DFT results

* otherwise H-covered Si(110), band of the antisymmetric N-H stretch of NH2 bonded to Si (one mode per cell) at the reacting site after the step NH3(g) → NH2* + H* (at two bonded surface atoms (bare Si and bare Si)), 1.3 nm² cell: DFT (PBEsol) (remark: not checked against measurements; the product may have lower forms; rough, from few k-points) infrared intensity (per cell, summed over both in-plane directions) 78 km/mol